First-principles data

crystal  space group  case  functional  remark  ΔEB(Lu 4d) relative to Lu_Hf (q = -1) [eV]
monoclinic HfO2  P21/c  C on O's site next to Lu on Hf's site, charge +3, on the O site with 3 Hf at 2.04 to 2.14 Å, atom: Lu with 6 O at 2.11 to 2.29 Å, part of the defect  PBEsol ΔSCF on r2SCAN geometries  such values missed their lab check, which had only other elements  1.06